## SiB5CP5 in #156, (0001) facet
r2SCAN+rVV10 results
remark: may be polar
E_surf: 2.6 J/m²

## Ca4NiO6 in #167, (11-20) facet, no spin
r²SCAN results
E_surf: 1.1 J/m²

## 1:2 ordered perovskite Ba3ZnTa2O9, (10-13) facet
r²SCAN results
E_surf: 1.1 J/m²

## NaAs in #14, (101) facet
r2SCAN+rVV10 results
E_surf: 0.4 J/m²

## MgWN2 in P63/mmc, (10-10) surface
r2SCAN+rVV10 results
E_surf: 3.1 J/m²

## Sc7Ga(AsO4)8 in #121, (110) facet
r²SCAN results
E_surf: 0.7 J/m²

## BaCa2O3 in P-3m1, (10-10) surface
r²SCAN results
E_surf: 0.7 J/m²

## CdZnGe2As4 in #82, (100) facet
r²SCAN results
E_surf: 0.7 J/m²